LaRu3Si2 in P6/mmm, #191 (ε_biax = -0.8% in the (0001) plane) was studied in DFT-PBEsol, where its DOS within ~0.2 eV of EF equals 0.939 states/eV per atom, its E_strained − E_unstrained equals 1.721 meV atom⁻¹ and its mean in-plane normal stress in the tension-positive convention equals -1.925 GPa.

HfSnS4 in Cmmm, #65 was studied in DFT-PBEsol, where its DOS within ~0.2 eV of EF equals 0.072 states/eV per atom.

Within PBE+U, La2FeAlO6 in P4/mmm, #123 (under 12 GPa) is found to have a DOS within ~0.2 eV of EF of 0.034 states/eV per atom, an electron spin polarization in an energy window around EF of -2.51 % and a highest spin magnetic moment among all atomic sites of 4.298 Bohr magnetons.

CoPtCu in P3m1, #156 was studied in DFT-PBEsol, where its DOS within ~0.2 eV of EF equals 0.927 states/eV per atom, its Fermi-surface average of vF equals 3.687 10⁵ m/s, its electron spin polarization in an energy window around EF equals -62.69 % and its highest spin magnetic moment among all atomic sites equals 1.730 Bohr magnetons.